Simulation summary

[r2SCAN] amorphous In2O3, H on metal at an O vacancy holding one H (charge +1) (remark: such values missed their lab check, which had only other elements; a learned potential made the glass; some sites include a lasting rearrangement of the glass): size of the quadrupole coupling C_Q of ²H (mean over 21 sites) = 0.047 MHz, size of the quadrupole coupling C_Q of ²H (lowest of 21 sites) = 0.025 MHz, size of the quadrupole coupling C_Q of ²H (highest of 21 sites) = 0.065 MHz, scatter (1σ) of the size of the quadrupole coupling C_Q of ²H (over 21 sites) = 0.012 MHz, size of the quadrupole coupling C_Q of ²H (mean over the 15 sites where it's bonded to 2 In) = 0.048 MHz, size of the quadrupole coupling C_Q of ²H (mean over the 5 sites where it's bonded to 3 In) = 0.043 MHz